DFT results

[r2SCAN] hexagonal Mn3Ge, (30-31) surface plane: work function = 4.26 eV
[r2SCAN+rVV10] Immm Na2PtO2(001) on C2/c SrAl4O7(001): ideal work of separation (W_sep) = 1.18 J m⁻², shortest nearest-neighbor distance across the interface = 1.83 Å, interfacial dipole = -2.11 eV
[r2SCAN+rVV10] orthorhombic TiSi(210)/tetragonal Ta2Si(101) interface: ideal work of separation (W_sep) = 3.59 J m⁻², shortest nearest-neighbor distance across the interface = 2.39 Å, work function of TiSi minus that of Ta2Si = 0.413 eV
[r2SCAN+rVV10 with HSE06 band edges] InSe/MoxW1−xS2 (x = 0.5) bilayer (remark: this method failed a lab check: barrier for holes): VBO (Mo0.5W0.5S2 relative to InSe) = 0.368 eV
[a dielectric-dependent hybrid + SOC] junction between AgNbO3 and NaNbO3, pseudomorphic on KSbO3(001) (remark: this method failed a lab check: barrier for electrons): CBO (NaNbO3 relative to AgNbO3) = 0.290 eV
[r2SCAN+rVV10] rhombohedral Ti8C5(0001)/orthorhombic SrSn(010) interface: ideal work of separation (W_sep) = 1.73 J m⁻², shortest nearest-neighbor distance across the interface = 2.20 Å, work function of Ti8C5 minus that of SrSn = 3.12 eV
[r2SCAN+rVV10] I4/mmm Hf3Te2(001) on Fm-3m LaMg3(100): ideal work of separation (W_sep) = 1.18 J m⁻², shortest nearest-neighbor distance across the interface = 3.34 Å, work function of Hf3Te2 minus that of LaMg3 = 1.00 eV
[r2SCAN+rVV10 with HSE06 band edges] Mg(0001)/ML InSe junction (remark: the sheet didn't stay whole; this method failed a lab check: a barrier's change between two contacts, against spectra): Schottky barrier height for electrons = 0.351 eV, Schottky barrier height for holes = 2.06 eV
[r2SCAN] double perovskite Ca3TeO6: mean atomic volume = 13.0 Å³ per atom
[r2SCAN] Hf2Zr2Ti (space group Cmcm): calculated band gap = 0.00 eV
[r2SCAN+rVV10] monoclinic HgCdO2(100)/tetragonal PbBrF(001) interface: ideal work of separation (W_sep) = 0.410 J m⁻², shortest nearest-neighbor distance across the interface = 2.31 Å, interfacial dipole = -0.712 eV
[r2SCAN+rVV10] cubic PrCd(110)/cubic Mg2Ge(110) interface (remark: this method failed a lab check: work of separation): ideal work of separation (W_sep) = 1.54 J m⁻²
[r2SCAN+rVV10] Pt(111)/WO3(−101): metal–substrate distance = 2.01 Å
[r2SCAN] tetragonal Co6AlSi (space group P4/mmm): magnetization M = 1.13 μB/atom
[r2SCAN+rVV10 with HSE06 band edges] trigonal CaSb2O6(11-20)/cubic Si(111) heterojunction, fit 2: VBO (CaSb2O6 relative to Si) = -3.20 eV, CBO (CaSb2O6 relative to Si) = 0.491 eV
[r2SCAN with HSE06 band edges] Lu3Re on top of amorphous HfO2 (remark: a learned potential made the glass; doubtful): Schottky barrier height for holes = 4.59 eV
[r2SCAN+rVV10 with HSE06 band edges] WSi2N4/ZrNBr bilayer: CBO (WSi2N4 relative to ZrNBr) = 1.49 eV
[r2SCAN+rVV10] Im-3m Li(100) on Pm-3n Cr3Si(100): ideal work of separation (W_sep) = 2.17 J m⁻², shortest nearest-neighbor distance across the interface = 2.44 Å, work function of Li minus that of Cr3Si = -1.80 eV
[r2SCAN+rVV10] hexagonal YbSi2(11-21)/tetragonal Ga2AsP(100) [zincblende (110)] interface, fit 2 (remark: this method failed a lab check: work of separation): ideal work of separation (W_sep) = 1.25 J m⁻²
[r2SCAN+rVV10 with HSE06 band edges] Pnma BaBr2(001) on Pm-3m BaSnO3(100): VBO (BaBr2 relative to BaSnO3) = 0.403 eV, CBO (BaBr2 relative to BaSnO3) = 3.01 eV
[r2SCAN+rVV10 with HSE06 band edges] WSi2N4/PbFI bilayer: CBO (WSi2N4 relative to PbFI) = 1.24 eV
[r2SCAN+rVV10] trigonal HfS2(0001)/orthorhombic Cu2ZnSiS4(010) interface: ideal work of separation (W_sep) = 0.341 J m⁻², shortest nearest-neighbor distance across the interface = 2.40 Å, interfacial dipole = 0.146 eV
[r2SCAN+rVV10] cubic ScPt(111)/tetragonal TaNi2(110) interface: ideal work of separation (W_sep) = 3.63 J m⁻², shortest nearest-neighbor distance across the interface = 2.49 Å, work function of ScPt minus that of TaNi2 = -0.522 eV
[r2SCAN+rVV10] rhombohedral PdCoO2(01-12)/cubic InSb(100) interface: shortest nearest-neighbor distance across the interface = 2.33 Å, interfacial dipole = 0.764 eV